Computed values

Crystal, Symmetry, System, Method, Remark, Result
In2Ga2PAs3, Pm, -, DFT (LDA), -, calculated energy of the lowest unoccupied state relative to the highest occupied state 0.017 eV
HgZnC4N4Se4, P1, "neutral N vacancy, 28-atom cell", DFT (LDA), -, calculated energy of the lowest unoccupied state relative to the highest occupied state 0.557 eV
Mn2Cr3AlSe8, R-3m, "Mn_{Cr}×, cell size N_atoms = 28", DFT-r2SCAN, -, calculated energy of the lowest unoccupied state relative to the highest occupied state 0.000 eV
4H-germanium, -, "Li_{Ge} (site 2 of 2), 12.5% Li substitution", BEEF-vdW, -, calculated energy of the lowest unoccupied state relative to the highest occupied state 0.000 eV
stannite Cu2HgSiTe4, I-42m, "Nb_{Cu}, 1 out of 8", DFT-PBEsol, "doubtful: the moment doesn't fit the electron count, so bands are partly filled on this k-mesh", calculated energy of the lowest unoccupied state relative to the highest occupied state 0.000 eV
ordered Hg0.75Zn0.25Te, I-42m, "Cd_{Hg} (site 1 of 2), 1 out of 12", WC, -, calculated energy of the lowest unoccupied state relative to the highest occupied state 0.000 eV
BeHg2Te3, P3m1, "Vac_{Te}× (site 6 of 6), cell size N_atoms = 36", DFT-HSE06, -, calculated energy of the lowest unoccupied state relative to the highest occupied state 0.455 eV; cell spin magnetic moment 0.000 Bohr magnetons; largest atomic spin magnetic moment 0.000 Bohr magnetons
Sr3SiO5, P4/ncc, "In substituting for Sr (6-fold site), 1 in 12", DFT-r2SCAN, -, calculated energy of the lowest unoccupied state relative to the highest occupied state 0.746 eV